First-principles data

Formula & Case & Theory & Remark & Minimum removal energy over the sites sampled, any ligands coming from the surface [eV] \\
\hline
H-terminated Ge(111) (one H per top Ge atom) with 1.6 H per nm² additionally adsorbed & removal of one surface atom as GeH(g), 1.25 nm² cell & RPBE//r²SCAN+rVV10 & not checked against measurements; a rebuilt layer, which a real surface needn't reach; an upper bound & 4.35 \\